At the optB88-vdW level, In2SbBi (P4mm, tetragonal) shows a calculated band gap of 0.00 eV.

At the LDA level, BiSnSbTe4 (R3m, rhombohedral) shows a formation energy of -0.21 eV/atom.